First-principles data

[HSE06+rVV10 on r2SCAN+rVV10 geometries] one Mo atom on free-standing monolayer 1H-MoSe2 with a vacancy of one Mo and three of its Se neighbours (cut from the upper face) (remark: the same calculation in r2SCAN+rVV10 missed its lab check): binding energy at the most stable site, relative to the free atom (positive = bound) = 6.47 eV, energy change from an adatom on the pristine sheet to the most stable site = -5.46 eV
[r2SCAN+rVV10 on rev-vdW-DF2 geometries] Pt single atom on defective free-standing 1H-TaS2 monolayer with one missing Ta atom (remark: this method missed its lab check; noisy, as this method makes the sheet falsely magnetic): binding energy at the most stable site, relative to the free atom (positive = bound) = 9.17 eV, energy at the penetration transition state, referenced to the free atom = -8.85 eV, energy change from an adatom on the pristine sheet to the most stable site = -5.43 eV, E_TS for penetration vs. adatom on the pristine sheet = -5.11 eV
[RPBE on r2SCAN+rVV10 geometries] one Li atom on free-standing pristine monolayer 1T-PtSe2 (remark: the same calculation in r2SCAN+rVV10 missed its lab check): binding energy at the most stable site, relative to the free atom (positive = bound) = 1.71 eV, energy at the penetration transition state, referenced to the free atom = -0.10 eV
[HSE06+rVV10 on r2SCAN+rVV10 geometries] one cobalt atom on an unsupported, defect-free monolayer of 1H-MoTe2 (remark: the same calculation in r2SCAN+rVV10 missed its lab check): binding energy at the most stable site, relative to the free atom (positive = bound) = 2.48 eV, energy at the penetration transition state, referenced to the free atom = 0.05 eV
[HSE06+rVV10 on r2SCAN+rVV10 geometries] one Cd atom on free-standing monolayer 1H-WSe2 with two Se vacancies, one in each face and as close as they can be (remark: the same calculation in r2SCAN+rVV10 missed its lab check): binding energy at the most stable site, relative to the free atom (positive = bound) = 0.38 eV, energy at the penetration transition state, referenced to the free atom = 2.05 eV, energy change from an adatom on the pristine sheet to the most stable site = -0.13 eV, E_TS for penetration vs. adatom on the pristine sheet = 2.30 eV
[RPBE on r2SCAN+rVV10 geometries] one Cu atom on free-standing pristine graphene (remark: the same calculation in r2SCAN+rVV10 missed its lab check): binding energy at the most stable site, relative to the free atom (positive = bound) = -0.10 eV, energy at the penetration transition state, referenced to the free atom = 8.21 eV
[HSE06+rVV10 on r2SCAN+rVV10 geometries] Cs single atom on defective free-standing 1H-WS2 monolayer with one missing W atom (remark: the same calculation in r2SCAN+rVV10 missed its lab check): binding energy at the most stable site, relative to the free atom (positive = bound) = 3.67 eV, energy at the penetration transition state, referenced to the free atom = 1.90 eV, energy change from an adatom on the pristine sheet to the most stable site = -2.03 eV, E_TS for penetration vs. adatom on the pristine sheet = 3.54 eV
[HSE06+rVV10 on r2SCAN+rVV10 geometries] one Hf atom on free-standing pristine graphene (remark: the same calculation in r2SCAN+rVV10 missed its lab check): binding energy at the most stable site, relative to the free atom (positive = bound) = 1.62 eV, energy at the penetration transition state, referenced to the free atom = 5.22 eV